the aqueous conversion of [TeO(C2O4)(OH)4]²⁻ (octahedral, singlet, ligand bound by 1 carboxyl O) to [TeO2(C2O4)(OH)2]²⁻ (octahedral, singlet, ligand bound by 2 carboxyl O), balanced by liquid water; ligand, in any protonation state: oxalate by r2SCAN-D4/SMD//B3LYP-D4 with no outer waters (remark: not checked against measurements) → standard-state Gibbs free energy change (25 °C) 4.4 kJ/mol
4H-SiC, vanadium-on-Si substitution adjacent to a Cl-on-C substitution, 4H polytype, charge +2, spin 1, on the quasi-cubic site of C and the quasi-cubic site of Si, about C3v symmetry, nucleus: C with 4 Si at 1.87 to 1.89 Å, 4.02 Å from the atom with the most spin, mean of 6 alike by r2SCAN on HSE06 geometries → net unpaired spin inside the atomic Voronoi polyhedron 0.008 electrons
amorphous SiO$_2$ with a free OH density of 1.4 nm⁻², etch step (*O)SiF3 + HF(g) + HF(g) → *OH + HF(g) + SiF4(g) (HF breaking the last Si-O back bond, with a second HF as the proton's relay; once the site has reacted with 2 HF), scission of the 1.59 Å bond at the Si with starting bonds Si-F 1.56, 1.57, 1.58 Å and Si-O 1.59 Å, in-plane cell area 1.45 nm² by rev-vdW-DF2//r2SCAN+rVV10 (remark: not checked against measurements; one patch of a glass that a learned potential made; one site of one small amorphous model; the surface is metastable, as it has a lower form) → co-adsorption energy of the two reactant molecules (negative if bound) -1.12 eV, reaction energy from separated reactants to separated products 0.04 eV, reaction energy from separated reactants to adsorbed products -0.78 eV, product desorption energy (total for both gas molecules) 0.82 eV
a-In–Ga–Zn–O with cation ratio In:Ga:Zn = 1:3:2, In atom (bonded to 6 O; 3.16 Å from the defect) at interstitial H (charge -1; as H on metal; nearest metals Ga at 1.6 Å, Zn at 1.8 Å, Ga at 3.1 Å, In at 3.2 Å and Ga at 3.3 Å) by LAK on r2SCAN geometries (remark: such values missed their lab check, which had only other elements; a learned potential made the glass; usually not the lowest form at this charge) → ¹¹⁵In quadrupole coupling C_Q (eQV_zz/h) -350 MHz
the aqueous equilibrium [WO2(C2O4)(OH)2]²⁻ + C2H2O4 ⇌ [WO2(C2HO4)(C2O4)(OH)]²⁻ + H2O, ligand, in any protonation state: oxalate by PBE0-D3(BJ)/SMD//B3LYP-D4 with 12 explicit outer waters (remark: not checked against measurements, and ωB97M-V/SMD's mean absolute error on binding constants is 2.5 log units) → log10 equilibrium constant (25 °C) 0.3
acid hydrolysis of the Si–Br bond in Si(SiH$_3$)$_3$–Br (a cluster model of halogen-etched silicon) by H$_3$O⁺ in aqueous solution, no further explicit waters, etchant at 1 mol/L, direct path with no adduct by r2SCAN-D4/SMD//B3LYP-D4 (remark: this method missed its lab check; with so few waters the separated reactants lie too high, so the etchant seems too reactive) → Gibbs free energy of the reactant complex relative to the separated reactants at 25 °C 30.4 kJ/mol, Gibbs free energy of the transition state (Si–O formation, Si–Br cleavage and H transfer) relative to the separated reactants at 25 °C 195.5 kJ/mol, G(product complex) − G(separated reactants) at 25 °C 79.9 kJ/mol
heterostructure of SiO$_2$ on 4H-SiC with (1-100) substrate orientation, C atom (bonded to 1 C at 1.29 Å and 2 Si at 1.84 to 1.86 Å; bonded to the added C; 0.7 Å into the amorphous SiO2 from the interface) at interstitial C (charge +2; 1.6 Å into the amorphous SiO2 from the interface) in a stack by r2SCAN ΔSCF on HSE06 geometries (remark: atoms' shifts narrowly missed their lab check; one small model of the interface; includes a wider rearrangement of the stack; atoms move off their sites; includes this model's interface dipole) → C 1s CLS vs. the mean BE inside defect-free 4H-SiC 1.66 eV
a-In–Ga–Zn–O with cation ratio In:Ga:Zn = 1:4:1, Zn atom (bonded to 4 O; 2.64 Å from the defect) at an O vacancy holding one H (charge -1; as H on metal; the missing O was bonded to 2 Ga and 1 Zn; nearest metals Ga at 1.5 Å, Ga at 1.5 Å, Zn at 2.1 Å, Zn at 3.5 Å and Zn at 3.6 Å) by LAK on r2SCAN geometries (remark: such values missed their lab check; a learned potential made the glass; metals trap two of the electrons, and in HSE06 such forms are almost never as stable as charge +1) → ⁶⁷Zn quadrupolar coupling constant C_Q 40.4 MHz
gaseous RuI2(CO)4, name: tetracarbonyldiiodoruthenium by binary-encounter-Bethe (BEB) theory on G0W0 levels//ωB97X-D3(BJ) (remark: not checked against measurements) → total electron ionization cross section at 70 eV 27.9 Å², total electron ionization cross section at 100 eV 27.0 Å², total electron ionization cross section at 200 eV 21.5 Å², total electron ionization cross section at 500 eV 12.7 Å², total electron ionization cross section at 1000 eV 7.74 Å²
baddeleyite-type HfO$_2$, vacancy-Nb pair (VO–NbHf), minimum-energy configuration at every charge state by r2SCAN (remark: not checked against measurements) → charge-state transition level (1+/0) referenced to the VBM 3.19 eV, pressure coefficient of the (+1/0) charge transition level with respect to the valence band edge 9 meV/GPa, ∂(E$_{CBM}$ − ε(+1/0))/∂P -4 meV/GPa
(2×1)-reconstructed Si$_{0.5}$Ge$_{0.5}$(100) surface with each dimer atom terminated by one hydrogen atom, etch step (*Ge)2GeH2 → the surface without it + GeH2(g) (GeH2 leaving; once the site has reacted with 1 H2), 1.22 nm² supercell by r2SCAN+rVV10 (remark: one random arrangement of the alloy) → outward dipole difference per cell, μ$_{final}$ − μ$_{initial}$, between the surfaces after and before the step, with any gaseous product desorbed -0.05 e Å
bare (111)-oriented rhodium surface, ordered monolayer of the phosphonic acid C11H23O3P (R-PO(OH)2 → RPO3H* + ½ H2, R = undec-10-enyl), packing density 4.02 molecules/nm², 1 per supercell by optB88-vdW on rev-vdW-DF2 geometries (remark: not checked against measurements; noisy by about 0.05 eV) → substrate work function before coating 5.47 eV